{"compound": "thermal atomic layer deposition of Ir on Ir(111) from IrCl(CO)3 and NH3, with IrCl(CO)3 dosed first", "system": "doses: 10 Pa for 2 s then 100 Pa for 10 s, with 5 s purges", "method": "a mean-field microkinetic model on rev-vdW-DF2 (worse than guessing on published processes)", "remark": "this model missed its lab check; the model has no sink for the precursor's carbon, so any that stays limits growth; no growth of Ir; that may be false, as this functional puts deposition too far uphill; not yet steady", "net Ir deposition per ALD cycle at 100 °C [atoms/nm²]": 0.019}